DFT results

Compound	Symmetry	System	Theory	Cell volume per atom [Å³ per atom]
monoclinic ZrHfSiO6	P2	P = 1.5 GPa	PET-MAD-S 1.6 (machine-learned potential)	20
Ta2NbN3	Pmm2	+1% uniaxial strain along [010]	PET-OMat-S (machine-learned potential)	12